Computed values

According to ωB97M-V/C-PCM//B3LYP-D4 with no outer waters and a literature proton hydration energy, the acid dissociation [Cu(C2H4NO2)(H2O)] ⇌ [Cu(C2H4NO2)(OH)]⁻ + H⁺ in water (ligand, in any protonation state: glycinate) (remark: the same calculation in ωB97M-V/SMD missed its lab check) has a −log K_a at 25 °C of 11.6.

At the r2SCAN+rVV10//rev-vdW-DF2 level, H loss from adsorbed cyclo[CH(SiH)CHCHCHCH] to give adsorbed cyclo[CH(Si)CHCHCHCH] and adsorbed H on Sc/Si-terminated ScSi(010) (axes ordered c < a < b) (remark: not checked against measurements; the program warned about an electronic state) shows a ΔE of reaction with adsorbates at infinite separation of -0.17 eV.

According to r2SCAN, Zr at the Σ9 (221)[1-10] symmetric tilt grain boundary in fcc Cu (substituting for Cu 2.2 Å from the boundary plane, one solute atom per 0.77 nm²) (remark: this method missed its lab check) has a solute binding energy relative to a substitutional site in bulk Cu, negative if bound of -0.25 eV.

At the ωB97M-V//PBE0-D3(BJ) level, the gas-phase reaction NiCl2(thf) → NiCl2 + THF (thf: tetrahydrofuran) (remark: this method missed its lab check) shows a bond-breaking enthalpy at 298 K of 100.7 kJ mol⁻¹, a reaction free energy at 298 K and 1 bar of 60 kJ mol⁻¹, a reaction free energy at 500 K and 1 bar of 31 kJ mol⁻¹ and a reaction free energy at 700 K and 1 bar of 2 kJ mol⁻¹.